DFT (r2SCAN) predicts that interstitial H in Zn19Hf20N40 (Cm) has a binding energy for single-H insertion of 1.10 eV, a lattice volume expansion due to a single hydrogen interstitial of -1.4 Å^3 and a change in total magnetic moment of the cell on adding one H atom of 1 μ_B.
revTPSS gives interstitial H in Ta7B2C6 (P-3m1) (remark: in a cell of 45 atoms) a binding energy for single-H insertion of -1.87 eV and a lattice volume expansion due to a single hydrogen interstitial of 2.7 Å^3.
DFT (r2SCAN) predicts that H at an interstitial site in cubic Nb<sub>4</sub>Co<sub>3</sub>NiSn<sub>4</sub> (P-43m, cubic) (remark: in a cell of 12 atoms) has a binding energy for single-H insertion of -0.52 eV and a lattice volume expansion due to a single hydrogen interstitial of 2.8 Å^3.
DFT (r2SCAN) gives H at an interstitial site in cubic NiSi<sub>2</sub> (Fm-3m, cubic) (remark: in a cell of 12 atoms) a binding energy for single-H insertion of -1.79 eV and a lattice volume expansion due to a single hydrogen interstitial of 4.3 Å^3.
DFT (r2SCAN) predicts that H at an interstitial site in wurtzite-derived Mg<sub>2</sub>SbN<sub>3</sub> has a binding energy for single-H insertion of -1.43 eV, a lattice volume expansion due to a single hydrogen interstitial of 8.0 Å^3 and a change in total magnetic moment of the cell on adding one H atom of 0.00 μ_B.
DFT (r2SCAN) predicts that H at an interstitial site in rhombohedral Ta<sub>3</sub>CrC<sub>4</sub> (R-3m, rhombohedral) (remark: in a cell of 24 atoms) has a binding energy for single-H insertion of -1.26 eV and a lattice volume expansion due to a single hydrogen interstitial of 3.3 Å^3.
r2SCAN+rVV10 predicts that H at an interstitial site in tetragonal ordered AlSb<sub>0.75</sub>As<sub>0.25</sub> (I-42m, tetragonal) has a binding energy for single-H insertion of -1.30 eV, a lattice volume expansion due to a single hydrogen interstitial of -4.0 Å^3 and a change in total magnetic moment of the cell on adding one H atom of 0.00 μ_B.
r2SCAN+rVV10 predicts that H at an interstitial site in tetragonal ordered BeGe<sub>0.5</sub>Si<sub>0.5</sub>As<sub>2</sub> (I-4, tetragonal) has a binding energy for single-H insertion of -1.88 eV and a lattice volume expansion due to a single hydrogen interstitial of 8.1 Å^3.